{"formula": "P substituting for Ni at the coincidence interface of NiAl(110) with Si-terminated 3C-SiC(111)", "case": "most stable site, one solute atom per 1.16 nm², matched at 10:14 surface cells, rotated by 10.9°, SiC strained by 1.4% and -0.6%", "xc": "r2SCAN", "remark": "an idealized interface, with no sites tried inside the SiC", "minimum P-Si distance from the solute [Å]": 2.22, "minimum P-Al distance from the solute [Å]": 2.30, "minimum P-Ni distance from the solute [Å]": 2.34, "minimum P-C distance from the solute [Å]": 3.01, "P solute charge from Bader analysis [e]": -1.95, "Voronoi cell volume of the P solute [Å^3]": 14.8}